Computed values

We ran PET-OMat-S (machine-learned potential) on ZrTiCrN₃ (I4mm) and found that its mean atomic volume is 10 Å^3/atom.

When the (010) face of CrCu₂Na₂Te₄ (C2/m) (4.0 Å thin film) is calculated with LDA, the calculated VBM–CBM gap is 0.0 eV.

We ran r²SCAN+D3(BJ) on a neutral S vacancy (site 1 of 4) in HfSnS2Te2 (P3m1) (36-atom cell, from the pure elements) and found that its defect formation enthalpy ΔHf is 4.2 eV.

When the (100) face of TiK₂F₅ (Immm) (4.0 Å thin film) is calculated with GGA-PBEsol, the E_surf is 0.4 J m-2.

When a (311) film of Al₂Au (thickness of about 13 Å, with substitution of the outermost Al by In) is calculated with GGA-PBEsol, the DOS within ~0.2 eV of EF is 0.458 states/eV per atom.

We ran r²SCAN+SOC on a Hf atom occupying a Ca lattice site in AgCaGe₂ (Pnma) (1 out of 8) and found that its DOS within ~0.4 eV of EF is 0.233 states/eV per atom.

We ran GGA-PBEsol on the (110) face of La₄SbSe₂S (Imma) (9.1 Å thin film) and found that its E_surf is 0.5 J m-2.

We ran r²SCAN on Mn₅Te₄ (I4/m) and found that its magnetic moment is 1.7 μ_B/atom.

We ran r²SCAN on a Ge atom occupying a Bi lattice site (next to 2 S and 4 Te) in a sheet of Bi₂Sb₄S₄Te₅ (1 out of 4) and found that its largest on-site spin moment is 0.124 Bohr magnetons.

When a P atom occupying a Sb lattice site in MgBa₂SbO₆ (Fm3̄m) (1 out of 4) is calculated with r²SCAN (remark: doubtful: the average over energy may be far from the value at the Fermi level itself, and can even change the other way), the DOS within ~0.4 eV of EF is 0.547 states/eV per atom.

When an In atom occupying a Sn lattice site (site 2 of 2) in Sn₂Hf₃S₅Se₅ (P3m1) (1 out of 6) is calculated with HSE06 (remark: doubtful: the run may have ended in a false, metastable or unconverged electronic or spin state), the calculated max. energy gap near EF is 0.886 eV, the total spin magnetic moment of the cell is 0.000 Bohr magnetons and the largest on-site spin moment is 0.000 Bohr magnetons.

We ran LDA on Pb₇SeTe₆ (I4/mmm) and found that its calculated max. energy gap near EF is 0.488 eV and its calculated HOMO-LUMO energy gap ΔEHL is 0.488 eV.

When Pb substituting for Ga (site 4 of 4) in Ga4SeS3 (C2/m) (1 in 24) is calculated with HSE06+D3(BJ), the calculated max. energy gap near EF is 0.788 eV, the calculated HOMO-LUMO energy gap ΔEHL is 0.723 eV, the total spin magnetic moment of the cell is 1 Bohr magnetons and the largest on-site spin moment is 0.143 Bohr magnetons.

When Al₅As₃Se₃ (Pm) is calculated with DD-r²SCANH, the calculated max. energy gap near EF is 2.366 eV and the calculated HOMO-LUMO energy gap ΔEHL is 2.366 eV.

When Ge substituting for Ga (site 1 of 3) in In3Ga3Al2P8 (Pm) (1 in 6) is calculated with r²SCAN, the unit-cell parameter a is 6.973 Å, the lattice parameter b is 3.974 Å, the c-axis lattice parameter is 13.15 Å, the mean distance between the dopant and its 4 nearest neighbours is 2.417 Å and the change in average atomic volume is 0.428 %.

We ran r²SCAN on a neutral O-site vacancy (next to 1 Ru and 1 Ti) in RuTiBa₂O₆ (P4/mmm) (40-atom supercell) and found that its DOS within ~0.4 eV of EF is 0.373 states/eV per atom.

We ran GGA-PBEsol on Al₂Mn (Fddd) and found that its mean atomic volume is 13 Å^3/atom.

We ran MACE-MPA-0 (machine-learned potential) on Cu₂Ni (P3̄m1) and found that its formation energy is 0.0 eV atom⁻¹.

We ran r²SCAN on a neutral Rb-site vacancy (next to 6 K, 2 Rb and 6 Sb) in AgK₂Rb₃Sb₂ (R3̄m) (32-atom supercell) and found that its average outward relaxation of the first-neighbor shell around the defect is -0.101 Å and its maximum host-atom displacement is 0.340 Å.

When CoPrGe₃ (I4mm) is calculated with SOGGA, the magnetic moment is 0.4 μ_B/atom.

When L10 IrV is calculated with GGA-PBEsol, the DOS within ~0.4 eV of EF is 1.071 states/eV per atom.

When Co3Si2Ge2 (Cm) is calculated with r²SCAN (remark: doubtful: the cell and its end members may not have kept one structure), the enthalpy of mixing ΔH_mix from the C2/m end members Co₃Ge₄ and Co₃Si₄ is 14.64 meV atom⁻¹.

We ran r²SCAN on a neutral Zn-site vacancy (site 3 of 6) in Zn₆CdSe₇ (R3m) (relative to the pure elements, supercell of 42 atoms) and found that its defect formation enthalpy ΔHf is 3.6 eV.

When a neutral Cs vacancy (next to 2 As, 4 Ca, 4 Cs and 4 P) in Cs2Ca2PAs (P4mm) (48-atom cell, from the pure elements) is calculated with HSE06 (remark: doubtful: it includes the strain energy of another functional's geometry), the defect formation enthalpy ΔHf is 2.0 eV.